Calculated properties

Compound	Symmetry	Theory	Remark	Energy difference ΔE with respect to the fluorite structure [meV atom⁻¹]
epsilon-TiH2	I4/mmm	TPSS	doubtful: it includes the strain energy of another functional's geometry	-2.55